DFT results

## tetragonal LaScGa2 (P4/mmm)
r2SCAN+SOC results
computed band gap: 0.00 eV

## cubic CrMn2Ni (Fm-3m)
MEAM (force field) results
remark: without LO-TO splitting
maximum zone-center phonon frequency (no LO-TO splitting): 271 cm^-1

## MoSeTe (R3m), -3% biaxial strain in the (0001) plane
TM results
computed direct band gap: 1.356 eV

## Ba2SrCaS4 (P2/m), +1.5% uniaxial strain along [100]
r²SCAN results
energy difference ΔE with respect to the unstrained lattice: 1.343 meV atom⁻¹
axial stress under uniaxial loading (tensile positive): 0.991 GPa